Task: estimate the HSE06 hybrid DFT result for Pd_Ag (next to 5 Ag, 4 Au and 3 In) in Au₂Ag₃In₂ in C2/m, monoclinic (1/12 substitution).
Answer: density of states within about 0.4 eV of the Fermi level 0.228 states/eV per atom

Task: estimate the r2SCAN meta-GGA result for As_Ge in Ti₅Ge₂Bi in Fmmm, orthorhombic (1/8 substitution).
Answer: lattice constant a 9.557 Å, lattice constant b 9.543 Å, lattice constant c 12.14 Å, mean distance from the doped site to its 9 nearest neighbours 2.645 Å and change in volume per atom -0.161 %

Q: What does DFT-LDA give for the (11-20) surface of YInSnBr6 in P312 (14.8 Å film) (remark: doubtful: it includes the strain energy of another functional's geometry)?
A: The surface energy is 0.3 J/m2.

Task: estimate the SCAN result for a neutral Sb vacancy (next to 4 Sc, 4 Y and 1 Zr) in YSc2ZrSb2 in I4mm (30-atom cell, from the pure elements) (remark: doubtful: it includes the strain energy of another functional's geometry).
Answer: formation energy 4.2 eV

Q: What does MACE-MPA-0 (machine-learned potential) give for the CoCu₃In₆ (112̄0) surface in P3m1, trigonal (8.9-Å-thick slab)?
A: The surface energy is 0.6 J/m2.

Task: estimate the HSE06 hybrid DFT result for a (100)-oriented slab of Mg₃Si₂ (thickness ≈ 8 Å, Zn substituted for the outermost Mg).
Answer: work function 3.8 eV

Task: estimate the optB88-vdW result for HfMo₂Ga₂ in P4/mbm, tetragonal.
Answer: density of states within about 0.2 eV of the Fermi level 0.400 states/eV per atom

Task: estimate the DFT (PBEsol) result for Ti substituting for In in a sheet of InCl3 (1 in 8).
Answer: electron affinity 5.0 eV

Task: estimate the AM05 result for Cd_Ni in trirutile NiTa₂O₆ (1/4 substitution).
Answer: net spin moment of the cell 6 μB and largest spin moment on one atom 1.546 μB

Q: What does r2SCAN meta-GGA give for FeGaGe in Fddd?
A: The net magnetic moment is 0.5 μB/atom.

Q: What does r2SCAN meta-GGA give for Rb3Cd2Cl7 in I4/mmm?
A: The formation energy is -1.8 eV/atom.

Task: estimate the HSE06 hybrid DFT result for Sc_Hf in HfGeO₄ in P4/nbm, tetragonal (1/8 substitution).
Answer: substitution energy 3.4 eV